Mg$_{2}$Al$_{2}$Po$_{5}$ (P$\bar{3}$m1) was studied in r2SCAN+rVV10, where its energy offset between the first and second valence bands equals 0.00 eV. BiNiIO$_{6}$ (P$\bar{3}$1c) was studied in r2SCAN shifted to the HSE06 gap, where its RI (long-wavelength limit) equals 2.17, its clamped-ion dielectric permittivity ε(∞) equals 4.72, its refractive index n (λ = 589 nm) equals 2.26, its birefringence in the long-wavelength limit equals 0.037, its birefringence at 589 nm equals 0.047 and its Abbe number equals 16. Within r²SCAN, HfTi2Ga (Cmcm) is found to have a formation energy from the elements of -0.3 eV atom⁻¹. Within r2SCAN+rVV10, BiIn2GaSe6 (C2/c) is found to have a ⟨V$_{Bader}$⟩(Bi) of 25.3 Å^3, a ⟨V$_{Bader}$⟩(In) of 19.8 Å^3, a ⟨V$_{Bader}$⟩(Ga) of 15.2 Å^3 and a ⟨V$_{Bader}$⟩(Se) of 34.5 Å^3. Sr$_{2}$AmSbO$_{6}$ (P2$_{1}$/c) was studied in r²SCAN, where its cell volume per atom equals 15 Å^3/atom. Within r2SCAN+U, Fe3TiSb2(PO4)6 (P1) is found to have a saturation magnetisation μ_0M_s of 0.098 T. Pd5RhSe12 (C2/m) was studied in r2SCAN+rVV10, where its distance between the nearest rhodium and selenium atoms equals 2.49 Å and its distance between the nearest palladium and selenium atoms equals 2.51 Å. LaYGeCl$_{2}$ (P3m1) was studied in HSE, where its theoretical direct gap E$_{g}$^dir equals 0.96 eV and its theoretical SOC-corrected band gap equals 0.57 eV. Rb2Mo9S11 (R-3c) was studied in r²SCAN, where its Bader partial charge averaged over Rb sites equals 0.84 e, its Bader partial charge averaged over Mo sites equals 0.96 e and its Bader partial charge averaged over S sites equals -0.94 e. Pt5GaAs (P4/mmm) was studied in r²SCAN, where its distance between the nearest platinum and arsenic atoms equals 2.53 Å, its distance between the nearest platinum and gallium atoms equals 2.77 Å and its minimum Pt–Pt interatomic distance equals 2.77 Å. CeYH2Br4 (P-6m2) was studied in HSE, where its theoretical direct gap E$_{g}$^dir equals 3.96 eV. Within r2SCAN+U, Ba8Mn8O23 (Amm2) is found to have a G of 45.8 GPa, a Young's modulus of 119 GPa, a Poisson coefficient of 0.30, a density of 5.91 g/cm³, a bulk modulus under hydrostatic loading of 99.1 GPa and a universal anisotropic index of 1.8.